Computed values

r2SCAN gives ZrV(BO3)2 in R-3 a largest atomic moment of 2.28 μB, a magnetisation of 0.00 T and a lead of parallel spins over the best other order of -5 meV per magnetic atom.
r²SCAN+U+rVV10 predicts that CuSe2O7 in C2/c has a largest atomic moment of 0.76 μB, a magnetisation of 0.00 T and a lead of parallel spins over the best other order of -2 meV per magnetic atom.
r²SCAN+U gives Na5La5V6O26 in Pm a largest atomic moment of 0.88 μB, a magnetisation of 0.00 T and a lead of parallel spins over the best other order of -28 meV per magnetic atom.
r2SCAN predicts that V4Mn5Al in P4/m has a largest atomic moment of 2.96 μB, a magnetisation of 0.36 T and a size of the spin polarisation at Fermi level of 42 %.